First-principles data

Crystal, Symmetry, Case, Method, Remark, Result
BCLi, P63/mmc, "substitutional cadmium on the boron site (CdB), 1 out of 18", r²SCAN, doubtful: two programs disagree under PBEsol, "c lattice constant 7.049 angstrom; ⟨d_NN⟩ (dopant site, 3-fold coordination) 2.060 angstrom; relative change in volume per atom 4.318 %"
K3AlO3, C2/m, "Ge substituting for Al, 1 in 4", PBEsol, -, net spin magnetization integrated over the cell 0.955 μ_B; largest atomic spin magnetic moment 0.110 μ_B
ordered W0.5Mo0.5Si, P4mm, "(110) slab, film thickness 11.2 Å", HSE06, -, DOS within ~0.2 eV of E_F 0.387 states/eV per atom
Pd5SnTe2, I4/mmm, "freestanding sheet, 2 ML", r2SCAN+D3(BJ), -, DOS within ~0.2 eV of E_F 0.386 states/eV per atom
Au2CuTi, P4/mmm, "(110) slab, film thickness 4.2 Å", HSE06, doubtful, total magnetic moment per atom 0.35 μB per atom
Mg2NSc6, Fm-3m, -, PBEsol, -, "VRH Poisson's ratio 0.236; speed of sound (longitudinal, polycrystalline) 6.368 km/s; transverse sound velocity v_t of the polycrystalline aggregate 3.743 km/s; θ_D^el 450.7 K"
NbMo2ReS8, Pmm2, "Se substituting for S (next to 1 Mo and 2 Re), 1 in 16", PET-MAD-S 1.6 (machine-learned potential), doubtful: it includes the strain energy of another functional's geometry, substitution energy 0.32 eV
C54 TiGe2, Fddd, "(110) surface, 8.6 Å film", r²SCAN, -, mean nearest-neighbour (NN) spacing 2.554 angstrom; vertical distance between the film's topmost and bottommost nuclei 7.729 angstrom; minimum atomic pair distance r_min 2.546 angstrom
Al3Fe2Ni, P4/mmm, -, r²SCAN, -, DOS within ~0.4 eV of E_F 0.684 states/eV per atom; spin polarization near the Fermi level -57.67 %; largest atomic spin magnetic moment 0.586 μ_B
CrCs4Te4, I-42m, -, PBEsol, -, "elastic modulus C13 6.44 GPa; elastic modulus C33 31.89 GPa; elastic modulus C44 2.06 GPa; VRH Poisson's ratio 0.342; speed of sound (longitudinal, polycrystalline) 2.070 km/s; transverse sound velocity v_t of the polycrystalline aggregate 1.015 km/s"
AgCl6CrTl2, C2/m, -, r²SCAN, -, hole conductivity effective mass (directional harmonic mean) 1.607 m0; largest atomic spin magnetic moment 2.942 μ_B
Ag4In, R-3m, "(0001) slab, film thickness 11.7 Å", LDA, doubtful: it includes the strain energy of another functional's geometry, specific surface energy 1.23 J/m^2
Fe, Fm-3m, "(111) slab, film thickness 11.8 Å", LDA, -, DOS within ~0.2 eV of E_F 1.951 states/eV per atom; largest atomic spin magnetic moment 0.000 μ_B
Ga2S2Te, I41md, "As substituting for Ga, 1 in 12", vdW-DF2, doubtful: it includes the strain energy of another functional's geometry, substitution energy 2.40 eV
purple plague (Al2Au), Fm-3m, "substitutional sodium on the aluminum site (NaAl), 1 out of 32", PET-OMat-S (machine-learned potential), -, substitution energy 0.99 eV
A15 Nb3Al, Pm-3n, "Cu substituting for Nb, 1 in 24", PET-MAD-S 1.6 (machine-learned potential), -, substitution energy 0.74 eV